Computed values

According to HSE06, Si1 Ti3 Zn2 [#123] has a N(E) within ~0.2 eV of E_F of 0.526 states/eV per atom.
According to HSE06, Ga1 Rh2 Zn1 [#123] has a N(E) within ~0.2 eV of E_F of 0.221 states/eV per atom, an average electron speed at the Fermi level of 8.986 10⁵ m/s, a Hill-averaged shear modulus G_H of 95.79 GPa, a Hill-averaged Young's modulus of 247.9 GPa, an elastic constant C11 of 316.9 GPa and an elastic constant C12 of 147.9 GPa.
According to LDA, C1 Ge1 Si6 [#156] has a N(E) within ~0.2 eV of E_F of 0.096 states/eV per atom.
At the MS-PBEl level, NbAu2 [P6/mmm] (at 4 GPa) shows a N(E) within ~0.2 eV of E_F of 0.294 states/eV per atom and an average electron speed at the Fermi level of 6.800 10⁵ m/s.
At the PBEsol level, Ir4In4AlB [C2/m] shows a N(E) within ~0.2 eV of E_F of 0.329 states/eV per atom.
According to HSE12s+SOC, Ag1 Ba2 C1 Co1 [#123] (at 1.5 GPa) (remark: doubtful: the cells may be in different spin or electronic states, so their differences needn't come from the stated change) has a N(E) within ~0.2 eV of E_F of 0.539 states/eV per atom.
According to WC, Mo1 Nb1 W4 [#12] (uniaxial [010] strain of +1.5%) has a N(E) within ~0.2 eV of E_F of 0.405 states/eV per atom, an elastic strain energy of 3.690 meV/atom and a σ_uniaxial (tensile > 0) of 4.916 GPa.
According to SCAN, TaW2MoAs4 [Pmm2] has a N(E) within ~0.2 eV of E_F of 0.473 states/eV per atom.
At the r²SCAN level, CoNiAgIr [Pmm2] (+0.5% uniaxial strain along [010]) shows a N(E) within ~0.2 eV of E_F of 0.912 states/eV per atom, an average electron speed at the Fermi level of 2.653 10⁵ m/s, a spin polarisation in the vicinity of the Fermi level of -54.65 %, a maximum local spin moment of 2.153 μ_B, an elastic strain energy of 0.309 meV/atom and a σ_uniaxial (tensile > 0) of 1.219 GPa.
According to rSCAN, MoAs [P-6m2] (-1% uniaxial strain along [0001]) has a N(E) within ~0.2 eV of E_F of 0.447 states/eV per atom, an average electron speed at the Fermi level of 5.464 10⁵ m/s, an elastic strain energy of 1.636 meV/atom and a σ_uniaxial (tensile > 0) of -3.317 GPa.
At the AM05 level, Ba2 O4 Sc1 [#139] shows a N(E) within ~0.2 eV of E_F of 1.181 states/eV per atom.
At the MGGAC level, In2 Sn1 Te4 [#166] shows a N(E) within ~0.2 eV of E_F of 0.190 states/eV per atom.
At the PBEsol level, MoGe2 [Fddd] (remark: doubtful: it relaxed to a cell whose proportions differ from the given one's by over 8%) shows a N(E) within ~0.2 eV of E_F of 0.389 states/eV per atom, a direction-averaged Drude plasma frequency of 2.708 eV and a (ρλ)_avg over directions of 23.91 10⁻¹⁶ Ω m².
At the LDA level, Ag1 Ga2 Si5 [#12] (remark: doubtful) shows a N(E) within ~0.2 eV of E_F of 0.327 states/eV per atom.
At the r2SCAN+SOC level, C4 Hf1 Nb1 W2 [#65] shows a N(E) within ~0.2 eV of E_F of 0.335 states/eV per atom.
At the PBEsol level, Ba1 Cd1 Ni2 [#166] shows a N(E) within ~0.2 eV of E_F of 0.654 states/eV per atom, an average electron speed at the Fermi level of 4.584 10⁵ m/s, a Hill-averaged shear modulus G_H of 22.85 GPa, a Hill-averaged Young's modulus of 60.92 GPa, an elastic constant C11 of 132.4 GPa and an elastic constant C12 of 74.37 GPa.